We ran r2SCAN with spin–orbit coupling on MgLaCsTe3 (space group Cmcm, #63) and found that its VB spin splitting is 0.00 meV, its valence-band spin-splitting coefficient α is 0.00 eV Å, its spin-orbit-induced spin splitting in the conduction band is 0.00 meV and its conduction-band spin-splitting coefficient α is 0.00 eV Å. We ran r2SCAN with spin–orbit coupling on Sr4AlTaO8 (space group Cmmm) and found that its VB spin splitting is 0.00 meV, its valence-band spin-splitting coefficient α is 0.00 eV Å, its spin-orbit-induced spin splitting in the conduction band is 0.00 meV and its conduction-band spin-splitting coefficient α is 0.00 eV Å. We ran r2SCAN with spin–orbit coupling on CuLiBr2 (space group I-42d, #122) and found that its VB spin splitting is 3 meV, its valence-band spin-splitting coefficient α is 0.05 eV Å and its spin-orbit-induced spin splitting in the conduction band is 0.00 meV. When ScHSe (space group P-6m2) is calculated with r2SCAN with spin–orbit coupling, the VB spin splitting is 0.00 meV and the spin-orbit-induced spin splitting in the conduction band is 0.00 meV. We ran r2SCAN with spin–orbit coupling on Cd2Ba2Sb3 (space group C2/m, #12) and found that its VB spin splitting is 0.00 meV, its valence-band spin-splitting coefficient α is 0.00 eV Å, its spin-orbit-induced spin splitting in the conduction band is 0.00 meV and its conduction-band spin-splitting coefficient α is 0.00 eV Å. When C6H2N10O10 (space group P21/c, #14) is calculated with r2SCAN with spin–orbit coupling, the VB spin splitting is 0.00 meV, the valence-band spin-splitting coefficient α is 0.00 eV Å, the spin-orbit-induced spin splitting in the conduction band is 0.00 meV and the conduction-band spin-splitting coefficient α is 0.00 eV Å. When C20H22Br2I2N8O4S2 (space group P-1) is calculated with r2SCAN with spin–orbit coupling, the VB spin splitting is 0.00 meV, the valence-band spin-splitting coefficient α is 0.00 eV Å, the spin-orbit-induced spin splitting in the conduction band is 0.00 meV and the conduction-band spin-splitting coefficient α is 0.00 eV Å. When CdCsIBr2 (space group P21/m, #11) is calculated with r2SCAN with spin–orbit coupling, the VB spin splitting is 0.00 meV, the valence-band spin-splitting coefficient α is 0.00 eV Å, the spin-orbit-induced spin splitting in the conduction band is 0.00 meV and the conduction-band spin-splitting coefficient α is 0.00 eV Å. We ran r2SCAN with spin–orbit coupling on vacancy-ordered double perovskite Cs2PdBr6 (space group Fm-3m) and found that its VB spin splitting is 0.00 meV, its valence-band spin-splitting coefficient α is 0.00 eV Å, its spin-orbit-induced spin splitting in the conduction band is 0.00 meV and its conduction-band spin-splitting coefficient α is 0.00 eV Å. When C7H7N3O6 (space group P-1, #2) is calculated with r2SCAN with spin–orbit coupling, the VB spin splitting is 0.00 meV, the valence-band spin-splitting coefficient α is 0.00 eV Å, the spin-orbit-induced spin splitting in the conduction band is 0.00 meV and the conduction-band spin-splitting coefficient α is 0.00 eV Å. We ran r2SCAN with spin–orbit coupling on C12H9ClN2O2Ru (space group P-1, #2) and found that its VB spin splitting is 0.00 meV, its valence-band spin-splitting coefficient α is 0.00 eV Å, its spin-orbit-induced spin splitting in the conduction band is 0.00 meV and its conduction-band spin-splitting coefficient α is 0.00 eV Å. We ran r2SCAN with spin–orbit coupling on C14H15N3OS (space group P21, #4) and found that its VB spin splitting is 0.00 meV and its spin-orbit-induced spin splitting in the conduction band is 0.00 meV. We ran r2SCAN with spin–orbit coupling on Ga2Ca3Si3O12 (space group Ia-3d, #230) and found that its VB spin splitting is 0.00 meV, its valence-band spin-splitting coefficient α is 0.00 eV Å, its spin-orbit-induced spin splitting in the conduction band is 0.00 meV and its conduction-band spin-splitting coefficient α is 0.00 eV Å. We ran r2SCAN with spin–orbit coupling on Cs6PbBr8 (space group R-3) and found that its VB spin splitting is 0.00 meV, its valence-band spin-splitting coefficient α is 0.00 eV Å, its spin-orbit-induced spin splitting in the conduction band is 0.00 meV and its conduction-band spin-splitting coefficient α is 0.00 eV Å. When Hg3AgF7 (space group C2/m, #12) is calculated with r2SCAN with spin–orbit coupling, the VB spin splitting is 0.00 meV, the valence-band spin-splitting coefficient α is 0.00 eV Å, the spin-orbit-induced spin splitting in the conduction band is 0.00 meV and the conduction-band spin-splitting coefficient α is 0.00 eV Å. We ran r2SCAN with spin–orbit coupling on ScKGeBr6 (space group P-31c, #163) and found that its VB spin splitting is 0.00 meV, its valence-band spin-splitting coefficient α is 0.00 eV Å, its spin-orbit-induced spin splitting in the conduction band is 0.00 meV and its conduction-band spin-splitting coefficient α is 0.00 eV Å. When C14H20FNOS (space group P21, #4) is calculated with r2SCAN with spin–orbit coupling, the VB spin splitting is 0.00 meV and the spin-orbit-induced spin splitting in the conduction band is 0.00 meV. We ran r2SCAN with spin–orbit coupling on CdPb4F10 (space group R-3m, #166) and found that its VB spin splitting is 0.00 meV, its valence-band spin-splitting coefficient α is 0.00 eV Å, its spin-orbit-induced spin splitting in the conduction band is 0.00 meV and its conduction-band spin-splitting coefficient α is 0.00 eV Å. We ran r2SCAN with spin–orbit coupling on KNb3O12Te2 (space group Pbcm, #57) and found that its VB spin splitting is 0.00 meV, its valence-band spin-splitting coefficient α is 0.00 eV Å, its spin-orbit-induced spin splitting in the conduction band is 0.00 meV and its conduction-band spin-splitting coefficient α is 0.00 eV Å. We ran r2SCAN with spin–orbit coupling on Pb3Si2O7 (space group R-3c, #167) and found that its VB spin splitting is 0.00 meV, its valence-band spin-splitting coefficient α is 0.00 eV Å, its spin-orbit-induced spin splitting in the conduction band is 0.00 meV and its conduction-band spin-splitting coefficient α is 0.00 eV Å. When C24H12Br2O6 (space group P-1, #2) is calculated with r2SCAN with spin–orbit coupling, the VB spin splitting is 0.00 meV, the valence-band spin-splitting coefficient α is 0.00 eV Å, the spin-orbit-induced spin splitting in the conduction band is 0.00 meV and the conduction-band spin-splitting coefficient α is 0.00 eV Å. We ran r2SCAN with spin–orbit coupling on RhSiTe3 (space group R-3, #148) and found that its VB spin splitting is 0.00 meV, its valence-band spin-splitting coefficient α is 0.00 eV Å, its spin-orbit-induced spin splitting in the conduction band is 0.00 meV and its conduction-band spin-splitting coefficient α is 0.00 eV Å. We ran r2SCAN with spin–orbit coupling on Ba7PdB6O18 (space group R-3, #148) and found that its VB spin splitting is 0.00 meV, its valence-band spin-splitting coefficient α is 0.00 eV Å, its spin-orbit-induced spin splitting in the conduction band is 0.00 meV and its conduction-band spin-splitting coefficient α is 0.00 eV Å. We ran r2SCAN with spin–orbit coupling on SnMgK2Te4 (space group I-42m, #121) and found that its VB spin splitting is 29 meV, its spin-orbit-induced spin splitting in the conduction band is 0.00 meV and its conduction-band spin-splitting coefficient α is 0.08 eV Å.